Simulation summary

(001) W$_{2}$Mo surface [I4/mmm], d$_{slab}$ = 18.9 Å | WC (remark: doubtful: it includes the strain energy of another functional's geometry) | surface energy γ: 4.3 J/m²
(001) MgGeO$_{2}$ surface [Pnma], d$_{slab}$ = 5.0 Å | DFT (PBEsol) | surface energy γ: 0.5 J/m²
(11$\bar{2}$0) CoCu surface [P$\bar{6}$m2], d$_{slab}$ = 7.4 Å | MACE-MPA-0 (machine-learned potential) | surface energy γ: 1.8 J/m²
(11$\bar{2}$0) Pb$_{4}$SnS$_{2}$Te$_{3}$ surface [R$\bar{3}$m], d$_{slab}$ = 6.6 Å | DFT (PBEsol) | surface energy γ: 0.5 J/m²
villiaumite (sodium fluoride), (001) slab, d$_{slab}$ = 6.9 Å | SCAN (remark: doubtful: it includes the strain energy of another functional's geometry) | surface energy γ: 0.4 J/m²
Zr2Ni [I4/mcm], (101) surface, 4.0 Å film | MACE-MPA-0 (machine-learned potential) | surface energy γ: 1.7 J/m²
ZnZrO3 [R3c], (11-20) surface, 7.9 Å film | DFT (LDA) (remark: doubtful: it includes the strain energy of another functional's geometry) | surface energy γ: 1.6 J/m²
(11$\bar{2}$0) Sc$_{2}$InAlN$_{4}$ surface [R$\bar{3}$m], d$_{slab}$ = 4.7 Å | DFT (PBEsol) | surface energy γ: 2.6 J/m²
(001) C54-titanium disilicide surface, d$_{slab}$ = 10.7 Å | SevenNet-0 (machine-learned potential) | surface energy γ: 1.2 J/m²
(100) CuBiOTe surface [P4/nmm], d$_{slab}$ = 6.0 Å | DFT (PBEsol) | surface energy γ: 0.5 J/m²
(010) GaAlSb$_{2}$ surface [Cm], d$_{slab}$ = 5.6 Å | DFT (PBE) | surface energy γ: 0.2 J/m²
(11$\bar{2}$0) NiAs-type platinum monobismuthide surface [P6$_{3}$/mmc], d$_{slab}$ = 6.5 Å | DFT (PBE) (remark: doubtful: it includes the strain energy of another functional's geometry) | surface energy γ: 0.7 J/m²
CuPt-ordered InGaAs2 [R3m], (11-20) surface, 12.5 Å film | PET-OMAD-S (machine-learned potential) | surface energy γ: 0.5 J/m²
(101) Sc$_{2}$BiO$_{4}$Br surface [P4/mmm], d$_{slab}$ = 7.2 Å | DFT (PBEsol) | surface energy γ: 0.5 J/m²
NiCuAl [Imm2], (010) surface, 8.3 Å film | DFT (PBE) | surface energy γ: 1.8 J/m²
(010) ditantalum pentoxide surface [Cmmm], d$_{slab}$ = 6.6 Å | PET-MAD-S 1.6 (machine-learned potential) | surface energy γ: 0.8 J/m²